Calculated properties

* excess fluorine atom in a-Ti35Al15N50, in one cell, at the most stable site, with nearby atoms Al 1.77, Ti 2.05, Al 2.61 Å away: r²SCAN (remark: a most stable site has a host atom moved to another place, and a lower one may have been missed; a learned potential made the glass) frequency of the lowest of three localized F vibrations with the host held fixed 202 1/cm, rigid-host ν_vib(F) for the middle of the three modes 286 1/cm, highest of the three normal-mode frequencies of fluorine in a rigid host 500 1/cm
* excess fluorine atom in a-Ru70Ta30, in one cell, at the most stable site, with nearby atoms Ta 2.16, Ta 2.20, Ta 2.24, Ru 2.29 Å away: r²SCAN (remark: a most stable site has a host atom moved to another place, and a lower one may have been missed; a learned potential made the glass) frequency of the lowest of three localized F vibrations with the host held fixed 244 1/cm, rigid-host ν_vib(F) for the middle of the three modes 286 1/cm, highest of the three normal-mode frequencies of fluorine in a rigid host 362 1/cm
* subsurface interstitial F under the Mo(111) surface, the most weakly bound atom of an adsorbed layer of 9.7 F atoms/nm² (5 per cell), with the others left on the surface, most stable site 2.15 to 4.3 Å deep: rev-vdW-DF2 (remark: metastable, as a structure with another adatom moved lies lower) frequency ν of the softest of the three localized F modes with the host held fixed 343 1/cm, middle of three vibrational eigenfrequencies with only the F atom free to move 497 1/cm, highest of the three F normal-mode frequencies in a rigid host 547 1/cm
* subsurface interstitial F under the Sc-terminated ScSi(010) surface, axes c < a < b, the most weakly bound atom of an adsorbed layer of 5.2 F atoms/nm² (3 per cell), with the others left on the surface, most stable site 2.15 to 4.3 Å deep: rev-vdW-DF2 frequency ν of the softest of the three localized F modes with the host held fixed 313 1/cm, middle of three vibrational eigenfrequencies with only the F atom free to move 315 1/cm, highest of the three F normal-mode frequencies in a rigid host 335 1/cm